formula; symmetry; case; method; remark; surface energy per unit area [J m⁻²]
MgHgCd2S4; I-42m; (102) surface; r2SCAN+rVV10; -; 0.6
Cu8GeS6(001) surface; Pna2_1; -; r²SCAN; -; 0.3
Ba4LaO(BO3)3(010) surface; Cm; -; r²SCAN; perhaps lowered by a distortion; 0.9
V3TcB4; Pmm2; (112) surface; r²SCAN; -; 3.3
Ti6CN2(211) surface; P4_2/mnm; -; r²SCAN; -; 2.8
SbS2(12-1) surface; P2_1; -; r2SCAN+rVV10; -; 0.3
LiTi3N2(0001) surface; P6_3/mmc; -; r²SCAN; -; 1.1
Cs2Rb4O(105) surface; I4/mmm; -; r²SCAN; -; 0.1
Sr2La2O5(011) surface; C2/c; -; r²SCAN; -; 1.0
ScCo2Sn2; Pmmn; (101) surface; r²SCAN; -; 1.2
SrZnMn(PO4)2(-111) surface; P-1; -; r2SCAN+U; -; 0.6
Y2CoIn8; P4/mmm; (103) surface; r²SCAN; -; 0.9